TASK predicts that interstitial H near the interface of amorphous Al2O3 on SnO(001) (4.9 Å from interface 2 in a-Al2O3, bonded to 1 O for q = +1 and to 2 Al for q = -1) (remark: one site in one model; one charge is only metastable; its depth differs with its charge; the same calculation in HSE06 missed its lab check) has a transition level above valence band of SnO (+1/-1) of -0.13 eV and a transition level above valence band of SnO (0/-1) of -1.63 eV.